MgTaPd6 [P4/mmm, tetragonal] was studied in HSE06, where its calculated band gap equals 0.0 eV.